First-principles data

Li3P11 (space group Cm), ion: Li, by: vacancy, directions: 1
functional: a search for hops corrected in HSE06 (with a learned potential, which alone relaxed some or all structures)
migration barrier for Li by vacancies along the easiest path, by HSE06: 0.64 eV